Computed values

[r2SCAN+rVV10] dimerized (100) surface of Si0.5Ge0.5 with (2×1) periodicity and one hydrogen atom adsorbed on each dimer atom, O atom (in C4H10AlO; bonded to C and Al) of the adsorbed product of the step Si-H* + AlMe2(OiPr) → Si-AlMe(OiPr)* + CH4, surface coverage 0.82 nm⁻² (remark: one random arrangement of the alloy; the product may have lower forms): bonded O–C distance = 1.42 Å, bonded O–Al distance = 1.69 Å, height above the topmost non-hydrogen atom of the adsorbate-free surface = 3.4 Å